DFT results

PBEsol run on LaIr2Ga2 [I4/mmm], neutral point defect La(Ga), 25-atom cell finished: D(E) averaged from about 0.4 eV below to about 0.4 eV above EF = 0.427 states/eV per atom
r2SCAN+SOC run on SrPdGa4 [Cmcm] finished: V/N = 19.6 A^3/atom
BEEF-vdW run on MgPd6Zn5 [Cmmm], neutral point defect V(Zn) (site 2 of 3), 36-atom cell, from the pure elements (remark: doubtful: it includes the strain energy of another functional's geometry) finished: defect formation enthalpy ΔHf = 1.28 eV
PBEsol+D3 run on ordered Sr0.5Ca0.5I2 [P2/m], sheet, 2 layers finished: conduction band minimum below the vacuum level = 2.92 eV
r²SCAN run on MgCd4ZnTe6 [P3m1], point defect Ag(Cd) (site 3 of 4), 1 in 12 (remark: doubtful: the moment doesn't fit the electron count, so bands are partly filled on this k-mesh) finished: net μ_spin per cell = 0.502 Bohr magnetons, maximum spin magnetic moment on a single atom = 0.064 Bohr magnetons
HSE06 run on zinc telluride [P6422], point defect Fe(Zn), 1 in 12 finished: calculated largest eigenvalue gap in the neighborhood of the Fermi level = 1.304 eV, calculated energy separation between the highest filled and lowest empty states = 1.304 eV, net μ_spin per cell = 4 Bohr magnetons, maximum spin magnetic moment on a single atom = 3.649 Bohr magnetons [lab value: undoped ZnTe (sphalerite, F-43m): band gap 2.25 eV (at Γ)]
r²SCAN run on Mg2CoWO6 [R3], point defect Li(Mg) (site 1 of 2), 1 in 8 finished: unit cell dimension a = 5.106 angstrom, c = 13.82 angstrom, average distance from the dopant site to its 6 nearest neighbors = 2.162 angstrom, relative variation of the volume per atom = -1.093 %
PBEsol run on Cr [Pm-3n], Mo substituting for Cr (14-fold site), 1 in 32 finished: D(E) averaged from about 0.4 eV below to about 0.4 eV above EF = 0.825 states/eV per atom
HSE06 run on Ru2Ni2Cu3(11-20) slab [R3m], 6.4 Å film finished: D(E) averaged from about 0.2 eV below to about 0.2 eV above EF = 0.340 states/eV per atom, spin polarisation of the electronic states near the Fermi level = -19.36 %, maximum spin magnetic moment on a single atom = 1.217 Bohr magnetons
PBEsol run on ordered Si0.5Sn0.5 [P-3m1] finished: calculated energy band gap = 0.18 eV
AM05 run on Ti6Bi2P(10-10) slab [P-62m], 18.8 Å film finished: electron work function = 3.51 eV
optB86b-vdW run on MgZrN2(1 0 0) slab [Pnma], 9.6 Å film finished: calculated minimum direct band gap = 1.742 eV
rigid-ion Morse (force field) run on Rh2O3(II)-type ferric oxide(1 0 0) slab, 3.4 Å film finished: surface formation energy = 3.44 J m-2 [lab value: Fe2O3 (haematite, R-3c): mean surface energy 1.357 J/m² (surface free energy in vacuo)]
r²SCAN run on PbSn4SeTe4 [I4/mmm] finished: unit cell dimension a = 4.463 angstrom, c = 31.97 angstrom, theoretical density = 6.632 g/cc, nearest-neighbor distance averaged over all atoms = 3.133 angstrom, avg. distance from Se to its 6 NNs = 3.130 angstrom
PET-OMat-S (machine-learned potential) run on Cu4Ni2InSn [Imma] finished: bulk modulus B0 = 127 GPa
PBEsol run on Li4CuNCl2(1 0 0) slab [Immm], 5.4 Å film finished: electron work function = 3.62 eV